Simulation summary

beta-Si3N4, interstitial carbon atom (C_i), charge state -1, Cs symmetry | HSE06 at r²SCAN's lattice | C–N bond length at the defect 1.466 Å